Simulation summary

Crystal, Space group, System, Theory, Remark, Result
CuAu-I ordered GaInAs2, -, "substitutional beryllium on the gallium site (BeGa), In and Ga in alternate (001) planes (the real alloy is mostly random), charge -1, D2d symmetry, local vibrational mode: the highest of 2, 2-fold degenerate", r2SCAN, -, ω_harm 427 cm-1; harmonic wavenumber for a supercell of 64 lattice sites with single-k-point sampling 431 cm-1
AlIn3As4, P-43m, "substitutional platinum on the aluminum site (PtAl), alloy with ordered site occupancies", r2SCAN+rVV10 with HSE06 band edges, "spin-orbit coupling matters here, and is left out; less sure for a partly filled d or f shell; a charge may not be stable; a lower state may be missing", (2+/+) defect level above the top of the valence band 0.13 eV; (2+/+) defect level below the bottom of the conduction band 0.91 eV
Al2O3 on (0001)-oriented GaN, -, "Ga atom (bonded to 2 N at 1.97 to 2.00 Å, 1 O at 2.19 Å and 1 Al at 2.52 Å; 2.1 Å from the defect's centre; 0.6 Å into the GaN from the interface at the Ga face (0001) of GaN) at an N vacancy (charge +1; 1.5 Å into the GaN from the interface at the Ga face (0001) of GaN) in a stack", HSE06 ΔSCF, atoms' shifts narrowly missed their lab check; one small model of the interface; the glass has partly ordered; includes a wider rearrangement of the stack; atoms move off their sites, Ga 2p core-level shift relative to the same atom in the defect-free structure 0.19 eV
gas-phase reaction Cu(acac) + CH4 → CuH(acac)(CH3), -, acac: acetylacetonate, r2SCAN-D4 on a saddle from the learned potential OrbMol-v2, not checked against measurements; DFT didn't confirm this saddle, "transition-state electronic energy relative to the separated reactants, triplet path 284.4 kJ/mol"
aq. reaction forming SnF2(OH)2 plus Sn(OH)4 from H2O plus Sn(OH)3(OSnF2(OH)), -, "undissociated species, c = 1 mol/L, pure H2O as implicit solvent only", PBE0-D3(BJ)/SMD//B3LYP-D4, checked against only a few measurements, free-energy change ΔG from reactants to products at 25 °C -13.3 kJ/mol
La2Si2O7 in the amorphous state, -, "one He atom, at one cell's bottleneck, in a ring of 2 La, 2 Si and 4 O atoms, centred 1.91 Å from the nearest atom of the undisturbed glass, closest contact He to O 2.24 Å, at the transition state", r2SCAN+rVV10, a learned potential made the glass, "guest harm. vib. freq. (highest, glass fixed) 650 cm-1; rigid-host harmonic frequency ω of guest mode 2 (in descending order of frequency) 460 cm-1"
short-circuited W(110)/Hf0.5Zr0.5O2(001)/W(110) capacitor with a polar Pca2_1 film, -, "single-domain cation-ordered film of 10 cation layers, sharp interfaces, bcc W electrodes strained to the film lattice, P relative to cubic fluorite", r2SCAN+rVV10, this method missed its lab check; includes any change in the interface's bonding, electron barrier change ΔΦn upon polarization switching (away from the electrode minus toward it) -0.49 eV; eff. screening length -0.037 Å
Al on Ga's site near the interface of amorphous SiO2 on β-Ga2O3(-201), -, site 2.5 Å deep in the β-Ga2O3 layer from interface 1, TASK, one site in one model; one charge is only metastable; includes a wider rearrangement of the stack; involves a charge at which the stack's own anions bond to each other; the same calculation in HSE06 missed its lab check, defect transition energy (+2/0) measured upward from the top of the β-Ga2O3 valence band -0.06 eV
gas-phase protolytic ligand exchange between Al(CH3)2Cl and (CH3)2NNH2 forming Al(CH3N(CH3)NH)(CH3)Cl and CH4, -, -, transition-state theory with Eckart tunneling on r2SCAN-D4//ωB97X-D3(BJ), the same calculation in ωB97M-V missed its lab check on rates, common logarithm of the high-pressure limiting rate coefficient in cm³ molecule⁻¹ s⁻¹ at 100 °C -14.7; common logarithm of the high-pressure limiting rate coefficient in cm³ molecule⁻¹ s⁻¹ at 200 °C -14.9; common logarithm of the high-pressure limiting rate coefficient in cm³ molecule⁻¹ s⁻¹ at 300 °C -14.9; common logarithm of the high-pressure limiting rate coefficient in cm³ molecule⁻¹ s⁻¹ at 400 °C -15.0
amorphous 1:3:6 indium-gallium-zinc oxide, -, "Zn atom (bonded to 4 O; 3.92 Å from the defect) at an O vacancy holding two H (charge +2; as one H on metal and a hydroxyl; the missing O was bonded to 2 Ga and 1 Zn; nearest metals Ga at 1.8 Å, Ga at 1.9 Å, Zn at 2.6 Å, Zn at 3.2 Å and Ga at 3.4 Å)", r2SCAN, "not checked against measurements; a learned potential made the glass; without the cell's charged background, about 0.2 eV higher per unit of positive charge; with the core hole its sign may differ", initial-state Zn 1s core-level shift (CLS) from the mean Zn binding energy in the defect-free film -0.30 eV; change in the atom's initial-state Zn 1s binding energy on introducing the defect 0.00 eV
hcp Ru(0001) / 1 atomic plane of rock-salt TiN(001) / hcp Ru(0001) junction, -, "bottom-to-top order, 16:11:16 commensurate interface supercell (surface cells per layer), max. strain 2.1%, layer-to-layer twist of close-packed rows 4°, then 4°", RPBE, the same calculation in r2SCAN missed its lab check; an idealized interface; a layer is distorted or partly rebuilt; a lower structure may exist, work of adhesion of the interface between the lower Ru and the TiN layer 1.83 J m-2
a Si dangling bond (backed by two Si and one O) with added NH2 near the interface of Al2O3 on Si(001), -, "0.6 Å into the Si from interface 2, the lower (001) face of Si against Al2O3", HISS, "one site in one model; the site was built around H, so may be tight; a lower structure may be missing; the passivant also bonds to other atoms; not checked against measurements", "passivation energy with atoms taken from or released to N2 and H2 molecules, EF at mid-gap of Si (negative exothermic) -3.06 eV; NH3 passivation energy E_pass with 1/2 H2 evolved (EF = Ev + Eg/2 of Si, exothermic if negative) -1.83 eV"
aqueous-phase oxidation by H2O2 of the Si-H bond in silicon modeled as a SiH(SiH3)2-H cluster, -, multistep oxidation in 1 M etchant with 6 extra explicit solvent waters, ωB97M-V/SMD//B3LYP-D4, this method missed its lab check, "ΔEel(separated reactants → reactant complex) -18.6 kJ/mol; ΔE‡_el (separated reactants → TS1, Si-O bond formation) 50.9 kJ/mol; adduct-intermediate electronic energy measured from the reactants at infinite separation 46.9 kJ/mol; ΔE_TS2 vs. isolated reactants, H-O formation + Si-H scission + O-O scission + H transfer 94.9 kJ/mol; electronic energy of the post-reactive complex measured from the reactants at infinite separation -441.6 kJ/mol"
diamond-cubic germanium, -, "carbon–hydrogen defect pair (C_{Ge}–H_{i}), at the measured lattice, charge 0, spin 1/2, about C3v symmetry, nucleus: Ge with 4 Ge at 2.41 to 2.45 Å, 2.41 Å from the atom with the most spin, mean of 3 alike", HSE06, -, spin-up minus spin-down electron count in the atom's Voronoi cell 0.022 electrons; l = 0 projected spin population in the atom's PAW sphere -0.001 electrons; d-orbital spin population in the atom's PAW sphere 0.005 electrons
orthorhombic Hf0.5Zr0.5O2 sandwiched between two TiN(111) electrodes, -, "O vacancy (4.4 Å into the orthorhombic Hf0.5Zr0.5O2 from the electrode's outer plane that the polarization points towards; nearest its centre are Hf at 1.6 Å, Zr at 1.9 Å and Hf at 2.0 Å) in a stack", PBEsol on r2SCAN geometries, atoms' shifts narrowly missed their lab check; one small model of the interface; the stack's own moments are left out, defect-induced initial-state Hf 4f core-level shift for one atom 1.6 Å from the defect center -0.15 eV; defect-induced initial-state Zr 3d core-level shift for one atom 1.9 Å from the defect center -0.62 eV; defect-induced initial-state Hf 4f core-level shift for one atom 2.0 Å from the defect center -0.53 eV; defect-induced initial-state O 1s core-level shift for one atom 2.2 Å from the defect center 0.05 eV; defect-induced initial-state O 1s core-level shift for one atom 2.4 Å from the defect center 0.10 eV; defect-induced initial-state Zr 3d core-level shift for one atom 2.8 Å from the defect center 0.36 eV
nitrogen vacancy with an added fluorine atom near the interface of SiO2 deposited on the polar faces of GaN, -, "interface 1 (SiO2 on Ga-polar GaN(0001)), 1.3 Å into the GaN", HSE06, one site in one model; the defect moves or rebonds away from this site; includes a wider rearrangement of the stack; a lower state of another sort isn't counted; its rebonding leaves an atom further out short of a bond; not checked against measurements, "binding energy relative to an isolated F atom (positive if bound) with the Fermi level at the valence band maximum of GaN 2.44 eV; Eb vs. free F atom (EF = Ev + Eg/2 in GaN, > 0 if bound) 4.05 eV"